Pt₂B(101̄0)/Nb₂C(100)
functional: r2SCAN+rVV10
W_sep: 3.61 J/m^2
closest atomic contact across the interface: 2.30 Å
V_CPD: 2.01 eV

Ni(001) in contact with La₂SiO₅(100)
functional: r2SCAN+rVV10
remark: this method failed a lab check: a work of adhesion's change between two substrates
W_sep: 1.42 J/m^2
min(W_sep, 2γ_metal): 1.42 J/m^2
θ_c: 121 degrees

P42/mnm SnO2(100) on R-3c Al2O3(01-12), fit 2
functional: r2SCAN+rVV10
W_sep: 1.73 J/m^2
closest atomic contact across the interface: 1.83 Å
interface dipole potential: 1.94 eV

SrMg(110)/PtCoO₂(011̄2)
functional: r2SCAN+rVV10
W_sep: 2.49 J/m^2
closest atomic contact across the interface: 2.28 Å
V_CPD: -2.22 eV

Hf₂Te(001)/body-centered cubic W(110)
functional: r2SCAN+rVV10
W_sep: 2.56 J/m^2
closest atomic contact across the interface: 2.75 Å
V_CPD: -1.54 eV

Pnma PbBr2(001) on Fm-3m HfO2(111)
functional: r2SCAN+rVV10
W_sep: 0.372 J/m^2
closest atomic contact across the interface: 2.36 Å
interface dipole potential: -0.0107 eV

Ia-3 Sc2O3(110) on P-4m2 Si3Ge(112) [diamond structure (110)]
functional: r2SCAN+rVV10
W_sep: 1.17 J/m^2
closest atomic contact across the interface: 1.69 Å
interface dipole potential: -2.18 eV

Ni₃Si(100)/TiC(100)
functional: r2SCAN+rVV10
W_sep: 3.65 J/m^2
closest atomic contact across the interface: 1.90 Å
V_CPD: 0.397 eV

Ta₂N(0001)/ZrW₂(111)
functional: r2SCAN+rVV10
W_sep: 7.19 J/m^2
closest atomic contact across the interface: 2.74 Å
V_CPD: -0.191 eV

Mo(110) in contact with Nb₂O₅(111)
functional: r2SCAN+rVV10
remark: this method failed a lab check: a work of adhesion's change between two substrates
W_sep: 1.96 J/m^2
min(W_sep, 2γ_metal): 1.96 J/m^2
θ_c: 115 degrees

Fe₃Si(110)/GdScO₃(100)
functional: r2SCAN+rVV10
remark: this method failed a lab check: work of separation
W_sep: 1.52 J/m^2

MgAl₂Se₄(0001)/AlInP₂(100) [zincblende (110)]
functional: r2SCAN+rVV10
W_sep: 0.192 J/m^2
closest atomic contact across the interface: 3.45 Å
interface dipole potential: -0.163 eV

SrSn(010)/TiGe₂(010)
functional: r2SCAN+rVV10
W_sep: 1.05 J/m^2
closest atomic contact across the interface: 3.35 Å
V_CPD: -2.70 eV

CuInO₂(011̄2)/HfS₂(0001)
functional: r2SCAN+rVV10
W_sep: 0.482 J/m^2
closest atomic contact across the interface: 2.84 Å
interface dipole potential: -0.520 eV

P-3m1 Pr2O2S(0001) on Pnma YF3(101)
functional: r2SCAN+rVV10
W_sep: 1.09 J/m^2
closest atomic contact across the interface: 2.23 Å
interface dipole potential: -0.792 eV

P4/nmm SnO(001) on C2/c BiVO4(010)
functional: r2SCAN+rVV10
W_sep: 0.590 J/m^2
closest atomic contact across the interface: 2.92 Å
interface dipole potential: -1.11 eV

ZrSi₂(001)/Ni₂Si(001)
functional: r2SCAN+rVV10
W_sep: 3.65 J/m^2
closest atomic contact across the interface: 2.22 Å
V_CPD: -0.333 eV

TiN(001) in contact with rutile-structured SiO₂(100)
functional: r2SCAN+rVV10
remark: this method failed a lab check: a work of adhesion's change between two substrates
W_sep: 0.420 J/m^2
min(W_sep, 2γ_metal): 0.420 J/m^2
θ_c: 140 degrees

TaN(101̄0) [P6̄m2]/AlP(110)
functional: r2SCAN+rVV10
remark: this method failed a lab check: work of separation
W_sep: 1.03 J/m^2

P-4m2 InGaSb2(100) [zincblende (110)] on P42/mnm SnO2(110)
functional: r2SCAN+rVV10
W_sep: 0.952 J/m^2
closest atomic contact across the interface: 1.93 Å
interface dipole potential: -1.44 eV

CaH₂(001)/AlSb(110)
functional: r2SCAN+rVV10
W_sep: 0.966 J/m^2
closest atomic contact across the interface: 1.72 Å
interface dipole potential: -2.10 eV

BaMoO₃(110)/Nb₃Si₂(100), fit 3
functional: r2SCAN+rVV10
W_sep: 2.09 J/m^2
closest atomic contact across the interface: 1.75 Å
V_CPD: 0.0126 eV

GeSb₂Te₄(0001)/Mg₄Nb₂O₉(0001)
functional: r2SCAN+rVV10
W_sep: 0.373 J/m^2
closest atomic contact across the interface: 3.05 Å
interface dipole potential: -0.121 eV

YPd₃(111)/WC(112̄0)
functional: r2SCAN+rVV10
W_sep: 4.25 J/m^2
closest atomic contact across the interface: 2.30 Å
V_CPD: -0.668 eV